Calculated properties

missing O atom with H added, near the boundary of amorphous Al2O3 on amorphous In3GaZn2O8, 1.3 Å into the amorphous Al2O3 from interface 1; r²SCAN (remark: one site in one model; one charge is only metastable; the passivant doesn't stay bonded at the defect; includes a wider rearrangement of the stack; its depth differs with its charge; the same calculation in HSE06 missed its lab check); transition level above valence band of amorphous In3GaZn2O8 (+3/+1) 2.00 eV
an O vacancy with added N near the interface of amorphous HfO2 on amorphous In3GaZn2O8, 2.9 Å into the amorphous In3GaZn2O8 from interface 1; r²SCAN (remark: one site in one model; the glass itself may hold the carrier; includes a wider rearrangement of the stack; the same calculation in HSE06 missed its lab check); transition level above valence band of amorphous In3GaZn2O8 (+3/+2) 0.54 eV